| formula | space group | case | theory | remark | result |
|---|---|---|---|---|---|
| silicon carbide | F$\bar{4}$3m | slip by 1/6[11$\bar{2}$] on the (111) plane, in the glide set, under 3% compressive strain along the plane's normal, counting the work against that constant stress | r²SCAN | not checked against measurements | unstable stacking-fault energy, relaxed only along the normal 3299 mJ/m²; position of the unstable stacking fault as a fraction of the slip vector (normal relaxation only) 0.5; peak restoring shear stress from the GSFE curve, normal-only relaxation 58.80 GPa; GSFE at full slip (normal relaxation only) 44.5 mJ/m² |
| aluminum nitride | P6$_{3}$mc | slip by 1/3[$\bar{1}$2$\bar{1}$0] on the (10$\bar{1}$0) plane, between atomic planes 0.90 Å apart, between its closer planes | PBEsol on r2SCAN geometries | not checked against measurements | unstable stacking-fault energy, relaxed only along the normal 4043 mJ/m² |
| zinc selenide | F$\bar{4}$3m | slip by 1/2[1$\bar{1}$0] on the (111) plane, in the shuffle set, with 2×10²⁰ free holes per cm³ | LDA on r2SCAN geometries | not checked against measurements | unstable stacking-fault energy, relaxed only along the normal 857 mJ/m² |
| silicon | Fd$\bar{3}$m | slip by 1/6[11$\bar{2}$] on the (111) plane, in the glide set | r²SCAN | not checked against measurements | unstable stacking-fault energy, relaxed only along the normal 1912 mJ/m²; position of the unstable stacking fault as a fraction of the slip vector (normal relaxation only) 0.5; peak restoring shear stress from the GSFE curve, normal-only relaxation 28.63 GPa; GSFE at full slip (normal relaxation only) 54.6 mJ/m² |